Calculated properties

orthorhombic CdZn₄Se₄Te [Imm2, No. 44] was studied in HSEsol (remark: doubtful), where its harmonic average of the effective mass of holes over crystal directions equals 0.541 m_e.

Within r²SCAN, rhombohedral CsRb₂Au₃As₂ [R3̄m, No. 166] is found to have a harmonic average of the effective mass of holes over crystal directions of 0.621 m_e, a shear modulus (VRH average) of 9.41 GPa, a Young's modulus (Voigt–Reuss–Hill average) of 24.74 GPa, an elastic constant C11 of 31.56 GPa, an elastic constant C12 of 11.71 GPa and an elastic constant C13 of 18.55 GPa.

Within r²SCAN, cubic YGaF₆ [Fm3̄m, No. 225] (remark: doubtful) is found to have a harmonic average of the effective mass of holes over crystal directions of 3.885 m_e.

Within PBEsol, monoclinic Pb₃S₂Te [C2/c, No. 15] is found to have a harmonic average of the effective mass of holes over crystal directions of 0.116 m_e, a shear modulus (VRH average) of 27.58 GPa, a Young's modulus (Voigt–Reuss–Hill average) of 70.20 GPa, a VRH Poisson's ratio of 0.273 and a longitudinal acoustic velocity (polycrystalline average) of 3.325 km s⁻¹.

rhombohedral MgBi₂Te₄ [R3̄m, No. 166] was studied in GAM, where its harmonic average of the effective mass of holes over crystal directions equals 0.394 m_e.

Within mTASK, Mg2Ge2PSb2As [C2] is found to have a harmonic average of the effective mass of holes over crystal directions of 0.254 m_e.

orthorhombic MgCd₂ZnTe₂S₂ [Cmm2, No. 35] was studied in LDA, where its harmonic average of the effective mass of holes over crystal directions equals 0.262 m_e.

Within AK13, tetragonal Rb₂CaH₄ [I4/mmm, No. 139] is found to have a harmonic average of the effective mass of holes over crystal directions of 3.943 m_e.

orthorhombic Mg₅S₃TeSe [Imm2, No. 44] was studied in HSE06, where its harmonic average of the effective mass of holes over crystal directions equals 0.390 m_e and its mixing enthalpy with respect to Immm Mg₅S₃Se₂ and Immm Mg₅S₃Te₂ equals 12.23 meV atom⁻¹.

A 2D form of monoclinic ScBiSb₂Se₆ [Cm, No. 8] (thickness 1 layer) was studied in LDA, where its harmonic average of the effective mass of holes over crystal directions equals 0.775 m_e.

Mn3Al3Si2Ge [Fmm2] was studied in LDA (remark: doubtful), where its harmonic average of the effective mass of holes over crystal directions equals 1.003 m_e.

trigonal TiSi₃O₈ [P3m1, No. 156] was studied in BEEF-vdW, where its harmonic average of the effective mass of holes over crystal directions equals 1.545 m_e.

Within PBEsol, Ca2CrSbO6 [P21/c] (remark: doubtful) is found to have a harmonic average of the effective mass of holes over crystal directions of 2.443 m_e.

Within r²SCAN, CdZn3Se2Te2 [R3m] is found to have a harmonic average of the effective mass of holes over crystal directions of 0.258 m_e.

Within PBEsol, monoclinic InPS₂Se₂ [C2, No. 5] is found to have a harmonic average of the effective mass of holes over crystal directions of 0.640 m_e, a shear modulus (VRH average) of 11.46 GPa, a Young's modulus (Voigt–Reuss–Hill average) of 28.91 GPa, a VRH Poisson's ratio of 0.261 and a longitudinal acoustic velocity (polycrystalline average) of 2.985 km s⁻¹.

Within r²SCAN, monoclinic HgIn₂PbI₄ [C2/m, No. 12] is found to have a harmonic average of the effective mass of holes over crystal directions of 0.585 m_e.

Within PBEsol, monoclinic Cs₂SrSn₂S₄ [C2/m, No. 12] is found to have a harmonic average of the effective mass of holes over crystal directions of 0.580 m_e.

Within r²SCAN+D3(BJ), monoclinic AuPS₂ [Pm, No. 6] (remark: doubtful) is found to have a harmonic average of the effective mass of holes over crystal directions of 0.818 m_e.

Cs3RbTeSSe4 [Cm] was studied in r²SCAN, where its harmonic average of the effective mass of holes over crystal directions equals 2.398 m_e and its mixing enthalpy with respect to Cm Rb₄TeSSe₄ and Cm Cs₄TeSSe₄ equals 7.606 meV atom⁻¹.

A sheet of InGaSTe [R3m] (1 layer) was studied in r²SCAN+D3(BJ)-ATM+SOC, where its harmonic average of the effective mass of holes over crystal directions equals 0.178 m_e.

A 2D form of rhombohedral SiC [R3m, No. 160] (2 layers thick) was studied in TASK, where its harmonic average of the effective mass of holes over crystal directions equals 1.048 m_e.

orthorhombic CuBiSF₂ [Cmcm, No. 63] was studied in PBEsol, where its harmonic average of the effective mass of holes over crystal directions equals 0.696 m_e, its shear modulus (VRH average) equals 14.72 GPa, its Young's modulus (Voigt–Reuss–Hill average) equals 40.11 GPa, its VRH Poisson's ratio equals 0.362, its longitudinal acoustic velocity (polycrystalline average) equals 3.221 km s⁻¹ and its shear sound speed (polycrystalline) equals 1.496 km s⁻¹.

Within PBEsol, monoclinic Mg₂Hg₂Se₃S [Pm, No. 6] (remark: doubtful) is found to have a harmonic average of the effective mass of holes over crystal directions of 0.572 m_e.

monoclinic NaN₃ was studied in r²SCAN, where its harmonic average of the effective mass of holes over crystal directions equals 2.231 m_e.

Within HSEsol, a 2D form of rhombohedral Na₂ZrCl₆ [R3̄, No. 148] (thickness 1 layer) (remark: doubtful) is found to have a harmonic average of the effective mass of holes over crystal directions of 5.649 m_e.

Within r²SCAN+rVV10, monoclinic MgCd₂ZnO₄ [C2/m, No. 12] (remark: doubtful) is found to have a harmonic average of the effective mass of holes over crystal directions of 0.902 m_e.

Cs2MgI4 [I4/mmm] was studied in r²SCAN (remark: doubtful: two programs disagree under PBEsol), where its harmonic average of the effective mass of holes over crystal directions equals 0.931 m_e.

LaAlF6 [Fm-3m] was studied in r²SCAN (remark: doubtful), where its harmonic average of the effective mass of holes over crystal directions equals 5.809 m_e.

A 2D form of monoclinic Hf₄S₇Se [Cm, No. 8] (thickness 1 layer) was studied in r²SCAN+D3(BJ), where its harmonic average of the effective mass of holes over crystal directions equals 0.258 m_e.

Within PBEsol, tetragonal Cu₂CoBr₄ [I4̄2m, No. 121] is found to have a harmonic average of the effective mass of holes over crystal directions of 1.320 m_e, a shear modulus (VRH average) of 11.83 GPa, a Young's modulus (Voigt–Reuss–Hill average) of 30.64 GPa, an elastic constant C11 of 34.14 GPa, an elastic constant C12 of 19.33 GPa and an elastic constant C13 of 20.97 GPa.

tetragonal SrTe₃ [P4̄2₁m, No. 113] was studied in PBEsol, where its harmonic average of the effective mass of holes over crystal directions equals 0.696 m_e and its median optical excitation energy equals 2.085 eV.

Within vdW-DF-cx, triclinic BiSb₃P₄S₄ [P1, No. 1] is found to have a harmonic average of the effective mass of holes over crystal directions of 0.427 m_e.